First-principles data

Mo4Te5Se2S, sheet by r2SCAN meta-GGA → E_mix (reference: Mo2SeS3 and Mo2Te3Se sheets of the same type) 0.256 meV/atom
Mo2Te2SeS, sheet by PET-OMat-S (machine-learned potential) → E_mix (reference: Mo2SeS3 and Mo2Te3Se sheets of the same type) 1.674 meV/atom